formula; space group; case; method; result
InGaScAlO6; Cm; at 7.5 GPa; DFT-PBE; "length of lattice vector a 12.64 Å; b 3.180 Å; lattice parameter c 5.967 Å; ρ_calc 5.047 g/cm3; mean distance to the closest neighbouring atom 1.890 Å; smallest first-neighbour distance of oxygen 1.796 Å"
KGdSeTe; #160; ε_biax = +1.5% in the (0001) plane; DFT-PBE; "length of lattice vector a 4.461 Å; lattice parameter c 23.69 Å; ρ_calc 4.916 g/cm3; mean distance to the closest neighbouring atom 3.119 Å; smallest first-neighbour distance of gadolinium 2.965 Å; distance from Gd to its farthest first-shell neighbor 3.136 Å"